corundum (Al2O3), (C_Al + La_Al) complex, charge 0, C1 symmetry by r²SCAN => mean C–O distance (defect C to 2 O neighbours) 1.337 Å, net spin magnetic moment 1 Bohr magnetons